First-principles data

Task: estimate the r2SCAN result for the Ta-Mn-Ru compound TaMnRu2 in P4/mmm, tetragonal.
Answer: states at Fermi level with spin-orbit coupling 0.44 per eV per atom and cohesive energy with spin-orbit coupling 6.12 eV/atom

Q: What does r2SCAN give for YSr2AsO6 in Fm-3m, cubic?
A: The volume is 13.0 Å³/atom.